Simulation summary

Within DFT-r2SCAN, AgLaCaSe3 [P2_1/m] is found to have a lattice constant a of 8.559 Å, a unit cell dimension b of 4.185 Å and a c of 9.273 Å.